Simulation summary

* CH on Se's site in free-standing monolayer 1T-PtSe2: r²SCAN+rVV10 (remark: a lower bound, as the guest's own compounds aren't counted; not checked against measurements) charge-neutral formation energy, Pt-rich limit, C from graphite, H from the H2 molecule 2.57 eV, charge-neutral formation energy, Se-rich limit, C from graphite, H from the H2 molecule 3.10 eV
* fcc Cu(111) under a graphene monolayer, 89 Å² surface cell: PBEsol + Boltzmann transport (remark: the same calculation in r2SCAN missed its lab check; the layer has no moiré or disorder to scatter from) fraction of drift momentum lost in surface scattering, 1 - p (0 if specular) 0.201, Δρ·d per surface, thick-film limit 2.32 μΩ cm nm
* gas-phase dissociative ionization e⁻ + SiEt4 → SiEt3 + C2H5⁺ + 2 e⁻: B2GP-PLYP-D3(BJ)//ωB97X-D3(BJ) (remark: not checked against measurements) thermodynamic threshold energy at 0 K 11.77 eV
* diamond cubic silicon [Fd-3m], Pt interstitial defect (Pt(i)), neutral: PBEsol (partly with r²SCAN force constants) + T-matrix and Boltzmann transport (remark: the same calculation in r2SCAN missed its lab check; from a small supercell, whose images affect the defect strongly; rough, as an atom is too loosely held to be harmonic; rough, as it relaxed to another structure than r2SCAN's; that move may be an artifact of one k-point; rough, as its distortion may be an artifact of one k-point) number density of defects degrading the 300 K lattice thermal conductivity by 10% 1.1e+18 per cm³, number density of defects degrading the 300 K lattice thermal conductivity by 50% 2.4e+19 per cm³
* OH-terminated m-HfO2(-111) (terminal OH: 2.3 nm⁻², bridging OH: 2.3 nm⁻²), Hf atom (in C6H17HfN2O; bonded to 2 N and O, and to 2 O of the surface) of the adsorbed product of the step O-Hf(NEtMe)3* + H2O → O-Hf(NEtMe)2(OH)* + HNEtMe (earlier: Hf(NEtMe)4 binds at O-H and loses NEtMe as HNEtMe), coverage 0.76 per nm²: r²SCAN+rVV10 (remark: the product may have lower forms) shortest Hf–N bond 2.05 Å, largest bond length d(Hf–N) 2.16 Å, bond distance R(Hf–O) 2.08 Å, distance from Hf to the nearest surface O atom 1.90 Å, max. Hf-O bond length (adsorbate-substrate) 2.18 Å, height h above the top non-H atom of the adsorbate-free slab 0.8 Å
* amorphous Si3N4 with 4.3×10¹⁴ cm⁻² NH2 and 4.3×10¹⁴ cm⁻² NH, MoO2Cl2 adsorbed on a full inhibitor layer of dichlorodimethylsilane (bound by SiMe2Cl2 + H* → SiC2H6Cl* + HCl; 2.6 per nm²), less one molecule per cell,, 1.16 nm² cell: transition-state theory on HSE06-D3(BJ)//r²SCAN+rVV10 (remark: not checked against measurements; one patch of a glass that a learned potential made; the slab has a lower form; with estimated vibrations) Arrhenius parameter E_a of molecular desorption at 400 °C 1.33 eV, log10 of the molecular desorption rate constant in s⁻¹ at 250 °C 4.4, log10 of the molecular desorption rate constant in s⁻¹ at 400 °C 7.3, log10 of the molecular desorption rate constant in s⁻¹ at 550 °C 9.1
* reaction Mo((CH3)3CN)2* → Mo(CH3C(CH2)(CH3)N)((CH3)3CN)* + H* on Si-terminated tetragonal MoSi2(112): harmonic transition-state theory on rev-vdW-DF2 (remark: this method missed its lab check on barriers) log10 k_f(200 °C) in s⁻¹ -4.5, log10 k_f(300 °C) in s⁻¹ -1.5, log10 k_f(400 °C) in s⁻¹ 0.7, 300 °C reverse rate constant per site at unit coverages, log10(k/s⁻¹) -6.7
* tetragonal RhSn2 [I4/mcm], r2SCAN structure: r²SCAN + Boltzmann transport with a constant relaxation time (remark: this method missed its lab check on Hall coefficients for a constant mean free path) ordinary R_H at 295 K (H ∥ a, low-field limit, negative if electron-like) 3.62 ×10⁻¹⁰ m³/C, low-field ordinary Hall coeff. (295 K, B ∥ c, n-type negative) 0.596 ×10⁻¹⁰ m³/C, orientationally averaged weak-field ordinary Hall coefficient at 295 K 2.61 ×10⁻¹⁰ m³/C
* gaseous H2Se, name: hydrogen selenide: r²SCAN-D4//ωB97X-D3(BJ) (remark: this method's mean absolute error is over its lab check's limit) vertical ionization energy 9.76 eV
* cubic boron nitride [F-43m], substitutional P on the B site (P(B)): G0W0@r²SCAN + r²SCAN relaxation energies (remark: the host's gap may be too narrow; not converged with the cell's size; not checked against measurements) (+1/0) charge transition level above the VBM 4.83 eV
* adsorbed F atom on Rh(111): optB88-vdW//rev-vdW-DF2 (remark: the same calculation in rev-vdW-DF2 missed its lab check on binding energies) G_ads (harmonic), 10 Pa, 200 °C -2.76 eV, G_ads (harmonic), 10 Pa, 300 °C -2.56 eV, G_ads (harmonic), 10 Pa, 400 °C -2.36 eV
* fluorine atom replacing selenium in a free-standing InSe monolayer: HSE06 (remark: such sites, shapes and spins missed their lab check) total spin magnetization for charge state +1 0.0 Bohr magnetons, separation between the F atom and its closest neighbour, In, for q = +1 2.37 Å, net Bader charge of F in the +1 charge state -0.83 e, total spin magnetization for charge state 0 1 Bohr magnetons, separation between the F atom and its closest neighbour, In, for q = 0 2.17 Å, net Bader charge of F in the 0 charge state -0.83 e